Calculated properties

When an In-for-Ta substitution in 6H-Ba<sub>4</sub>Ta<sub>2</sub>O<sub>9</sub> [No. 176] (1 out of 4) is calculated with SevenNet-0 (machine-learned potential), the substitution energy is 8.7 eV.